crystal  space group  functional  remark  alloy formation enthalpy from the C2/m parent compounds Fe$_{2}$Co$_{3}$Pt$_{2}$ and Fe$_{2}$Co$_{3}$Pd$_{2}$ [meV per atom]
monoclinic Co$_{3}$Fe$_{2}$PdPt  Cm, no. 8  DFT (r2SCAN)  doubtful: it includes the strain energy of another functional's geometry  -2.458